Computed values

With rev-vdW-DF2, we obtain for a sheet of GeBi₂Te₄ a calculated Eg (direct) of 0.638 eV.
Calculations on a sheet of MgSiS₃ with rev-vdW-DF2 yield a lattice parameter along the a axis of 3.445 angstrom, an average distance from each atom to its closest neighbor of 2.376 angstrom and a vertical distance between the top and bottom atoms of 6.032 angstrom.
With LAK, we obtain for NiPdMnFe [Pmmm, no. 47] a magnetization M of 1.99 Bohr magnetons per atom.
Calculations on PdCo [P3̄m1, no. 164] (m/n superlattice, m = 2, n = 2) with PBEsol yield a cell volume per atom of 12.7 Å3/atom.